Calculated properties

SrCaYBiO6 (space group P-1) by DFT (r2SCAN) => mean electron mass 0.73 electron masses
PdSe2Cl2 (space group C2/m) by r²SCAN+rVV10 => mean electron mass 1.30 electron masses